Simulation summary

crystal	space group	theory	formation energy per atom [eV per atom]
YGa5N6	Cm	MACE-MPA-0 (machine-learned potential)	-0.61
monoclinic Na2HfWO6	No. 5	DFT (PBE)	-2.51
orthorhombic BaSrCo4O8	No. 44	PBE+U	-1.86
cubic GaAlC	No. 216	PBE+D3	1.01